First-principles data

Task: estimate the SevenNet-l3i5 (machine-learned potential) result for Pb4NiCr3 [P-3m1, #164].
Answer: lowest optical phonon at the zone centre (negative if imaginary) 51.03 cm⁻¹

Q: What does GFN1-xTB (tight binding) give for B2NP [P-6m2, #187] (remark: doubtful: it relaxed to a cell whose proportions differ from the given one's by over 8%)?
A: The lowest optical phonon at the zone centre (negative if imaginary) is -472.5 cm⁻¹.

Task: estimate the PBE result for wurtzite indium monophosphide.
Answer: lowest optical phonon at the zone centre (negative if imaginary) 51.69 cm⁻¹

Task: estimate the GFN1-xTB (tight binding) result for titanium disulphide (TiS2) [P-3m1, #164] (+1.5% equibiaxial strain in (0001)) (remark: doubtful: it relaxed to a cell whose proportions differ from the given one's by over 8%).
Answer: lowest optical phonon at the zone centre (negative if imaginary) 215.3 cm⁻¹

Q: What does PBE give for ordered GeS0.5Se1.5 [C2, #5]?
A: The lowest optical phonon at the zone centre (negative if imaginary) is 47.95 cm⁻¹, the mean electronic relative permittivity is 6.764 and the long-wavelength refractive index (mean over directions) is 2.601.

Task: estimate the PBE result for Ni2Ta [I4/mmm, #139] (+2.25% equibiaxial strain in (100)).
Answer: lowest optical phonon at the zone centre (negative if imaginary) 163.1 cm⁻¹

Task: estimate the PET-OMat-S (machine-learned potential) result for Zn5Pd5Zr2 [Cm, #8].
Answer: lowest optical phonon at the zone centre (negative if imaginary) -58.29 cm⁻¹

Task: estimate the LDA result for ordered ZnTe0.75Se0.25 [P-43m, #215].
Answer: lowest optical phonon at the zone centre (negative if imaginary) 53.27 cm⁻¹ and birefringence (extraordinary less ordinary index) 0.000

Task: estimate the PBE result for Cd2Hg2S3Se [P3m1] (-2% biaxial strain in the (10-10) plane).
Answer: lowest optical phonon at the zone centre (negative if imaginary) 21.48 cm⁻¹

Task: estimate the PBE result for Sn2KCl5 [I4/mcm, #140].
Answer: lowest optical phonon at the zone centre (negative if imaginary) -32.78 cm⁻¹, mean electronic relative permittivity 3.878, long-wavelength refractive index (mean over directions) 1.969 and birefringence (extraordinary less ordinary index) -0.284

Task: estimate the PET-MAD-S 1.6 (machine-learned potential) result for GaAl5P6 [P31m, #157] (+1.6% (0001) biaxial strain, out-of-plane dimension fixed).
Answer: lowest optical phonon at the zone centre (negative if imaginary) 105.9 cm⁻¹

Task: estimate the PBEsol result for calcium disilicide (CaSi2) [P4132, #213].
Answer: lowest optical phonon at the zone centre (negative if imaginary) 62.15 cm⁻¹

Task: estimate the SevenNet-0 (machine-learned potential) result for Sr2HfSnO6 [P4/m].
Answer: lowest optical phonon at the zone centre (negative if imaginary) 54.70 cm⁻¹

Task: estimate the PBE result for ordered AlAs0.5Sb0.5 [R3m, #160] (-0.75% equibiaxial strain in (0001)).
Answer: lowest optical phonon at the zone centre (negative if imaginary) 59.64 cm⁻¹

Q: What does MACE-MPA-0 (machine-learned potential) give for VNbC2 [P4/mmm, #123]?
A: The lowest optical phonon at the zone centre (negative if imaginary) is 178.2 cm⁻¹.

Task: estimate the SevenNet-l3i5 (machine-learned potential) result for CoFeMn2 [Pmmm, #47] (remark: doubtful: it relaxed to a cell whose proportions differ from the given one's by over 8%).
Answer: lowest optical phonon at the zone centre (negative if imaginary) -127.4 cm⁻¹

Task: estimate the SevenNet-0 (machine-learned potential) result for ordered Ge0.2Si0.8C [R3m, #160].
Answer: lowest optical phonon at the zone centre (negative if imaginary) 115.8 cm⁻¹

Task: estimate the rigid-ion Morse (force field) result for rutile tin(IV) oxide (uniaxial strain ε = +0.8% along [001]).
Answer: lowest optical phonon at the zone centre (negative if imaginary) 171.6 cm⁻¹

Task: estimate the PBEsol result for rutile manganous fluoride [P42/mnm, #136].
Answer: lowest optical phonon at the zone centre (negative if imaginary) 48.43 cm⁻¹

Task: estimate the PET-OMAD-S (machine-learned potential) result for Ta2CSi [Pmc21, #26] (remark: doubtful: it relaxed to a cell whose proportions differ from the given one's by over 8%).
Answer: lowest optical phonon at the zone centre (negative if imaginary) 81.25 cm⁻¹

Task: estimate the MACE-MPA-0 (machine-learned potential) result for Cu2GaScO4 [P-3m1].
Answer: lowest optical phonon at the zone centre (negative if imaginary) 51.17 cm⁻¹

Task: estimate the BLYP result for a 2D form of elemental silicon (Si).
Answer: lowest optical phonon at the zone centre (negative if imaginary) -132.3 cm⁻¹

Task: estimate the PET-OMAD-S (machine-learned potential) result for GeSi2O6 [C2, #5] (uniaxial strain ε = -2% along [001]).
Answer: lowest optical phonon at the zone centre (negative if imaginary) 119.6 cm⁻¹

Task: estimate the PBEsol result for tungstia (WO3) [P4/nmm, #129].
Answer: lowest optical phonon at the zone centre (negative if imaginary) -153.0 cm⁻¹

Task: estimate the PET-OMat-S (machine-learned potential) result for NiV2 [Fm-3m, #225] (under an applied pressure of 12 GPa).
Answer: lowest optical phonon at the zone centre (negative if imaginary) 252.2 cm⁻¹

Task: estimate the optB88-vdW result for ordered In0.5Ga0.5S [P-6m2, #187].
Answer: lowest optical phonon at the zone centre (negative if imaginary) -37.34 cm⁻¹

Task: estimate the PBEsol result for ordered PbHf0.5Ti0.5O3 [Pmm2, #25].
Answer: lowest optical phonon at the zone centre (negative if imaginary) -35.40 cm⁻¹

Q: What does PBEsol give for hexagonal-diamond Ge [P63/mmc] (+1.2% biaxial strain in the (10-10) plane)?
A: The lowest optical phonon at the zone centre (negative if imaginary) is 51.70 cm⁻¹.

Q: What does PBE give for CrLiAsBr [P3m1, #156]?
A: The lowest optical phonon at the zone centre (negative if imaginary) is 83.83 cm⁻¹.

Task: estimate the PBEsol result for PbLi2O2 [P212121, #19].
Answer: lowest optical phonon at the zone centre (negative if imaginary) 36.54 cm⁻¹

Q: What does PBE give for NbZrN2 [P4/mmm, #123] (-3.6% equibiaxial strain in (110))?
A: The lowest optical phonon at the zone centre (negative if imaginary) is 119.4 cm⁻¹.

Q: What does LDA give for Na2O [Fm-3m] (-2.4% uniaxial strain along [111])?
A: The lowest optical phonon at the zone centre (negative if imaginary) is 254.7 cm⁻¹, the mean electronic relative permittivity is 3.119 and the long-wavelength refractive index (mean over directions) is 1.766.